PBEsol at r²SCAN's lattice gives the H–O complex ($\mathrm{H_{i}}$–$\mathrm{O_{i}}$) in diamond cubic Si (charge +1, Cs symmetry, local vibrational mode: the 3rd highest of 4, shared by the defect's O and H) a vibrational wavenumber in the harmonic approximation using a cell with 64 sites and a single k point of 974 cm^-1. DFT (PBEsol) gives the band of the rock of CH3 bonded to Si (the 2nd highest in wavenumber of 3 such; one mode per cell) at the reacting site after the step O-H* + SiMe3Cl → O-SiMe2Cl* + CH4 on amorphous SiO$_{2}$ slab bearing 4.1 OH per square nanometer of surface (cell area 1.5 nm²) (remark: such values missed their lab check in r2SCAN+rVV10; one small patch, and a learned potential made the glass; the product may have lower forms) a harmonic vibrational frequency of 719 cm^-1.